{"formula": "Au4Li", "sg": "I4/mmm", "case": "on the lattice of Au4Cu", "xc": "DFT (PBEsol)", "D(E) averaged from about 0.2 eV below to about 0.2 eV above EF [states/eV per atom]": 0.314, "ħω_p (directional average) [eV]": 8.132, "ωp (basal plane) [eV]": 8.469, "intraband plasma energy for polarisation parallel to the c axis [eV]": 7.412, "direction-averaged resistivity scaling figure of merit (ρ0λ) [10⁻¹⁶ Ω m²]": 8.999, "ρλ figure of merit for basal-plane transport [10⁻¹⁶ Ω m²]": 8.254}
{"formula": "Hf₂ZrN", "sg": "#65", "case": "uniaxially strained by +1.2% along [010]", "xc": "r2SCAN meta-GGA", "D(E) averaged from about 0.2 eV below to about 0.2 eV above EF [states/eV per atom]": 0.428, "average Fermi velocity [10⁵ m/s]": 4.176, "elastic strain energy [meV atom⁻¹]": 1.761, "longitudinal stress in uniaxial tension (+) or compression (−) [GPa]": 2.621}
{"formula": "MoRu₃", "sg": "#194", "xc": "WC", "D(E) averaged from about 0.2 eV below to about 0.2 eV above EF [states/eV per atom]": 1.006}
{"formula": "ZrAuCl₆", "sg": "#2", "case": "under biaxial strain of -3% in the (010) plane, other dimensions fixed", "xc": "r²SCAN+D3(BJ)", "D(E) averaged from about 0.2 eV below to about 0.2 eV above EF [states/eV per atom]": 0.558, "elastic strain energy [meV atom⁻¹]": 12.85, "⟨σ∥⟩ (tension positive) [GPa]": -2.962}
{"formula": "Cu3Au-type HfPt₃", "xc": "r²SCAN+D3(BJ)-ATM+SOC", "D(E) averaged from about 0.2 eV below to about 0.2 eV above EF [states/eV per atom]": 0.051}
{"formula": "CaLa₂Ru", "sg": "#166", "xc": "r²SCAN+rVV10", "D(E) averaged from about 0.2 eV below to about 0.2 eV above EF [states/eV per atom]": 0.729, "average Fermi velocity [10⁵ m/s]": 3.199}
{"formula": "GeSi₇C₂", "sg": "#160", "case": "P = 6 GPa", "xc": "HSE12s", "D(E) averaged from about 0.2 eV below to about 0.2 eV above EF [states/eV per atom]": 0.064}
{"formula": "LaPdGaSn", "sg": "#160", "case": "cell parameters taken from LaPdGaAl", "xc": "TASK", "D(E) averaged from about 0.2 eV below to about 0.2 eV above EF [states/eV per atom]": 0.396, "average Fermi velocity [10⁵ m/s]": 6.512}
{"formula": "Ta₂P₃", "sg": "#187", "xc": "r2SCAN meta-GGA", "D(E) averaged from about 0.2 eV below to about 0.2 eV above EF [states/eV per atom]": 0.612}
{"formula": "marcasite-type RuN₂", "case": "P = 3 GPa", "xc": "optB88-vdW", "D(E) averaged from about 0.2 eV below to about 0.2 eV above EF [states/eV per atom]": 0.428}
{"formula": "TaZrMn₄", "sg": "#216", "case": "cell parameters taken from HfZrMn₄", "xc": "DFT-LDA", "D(E) averaged from about 0.2 eV below to about 0.2 eV above EF [states/eV per atom]": 1.467, "spin polarisation in the vicinity of the Fermi level [%]": 6.17, "largest single-site spin moment (m_max) [μ_B]": 0.626}
{"formula": "Hf2InN", "sg": "P63/mmc", "case": "+3% biaxial strain in the (11-20) plane, other dimensions held", "xc": "r2SCAN meta-GGA", "D(E) averaged from about 0.2 eV below to about 0.2 eV above EF [states/eV per atom]": 0.366, "elastic strain energy [meV atom⁻¹]": 32.58, "⟨σ∥⟩ (tension positive) [GPa]": 9.564}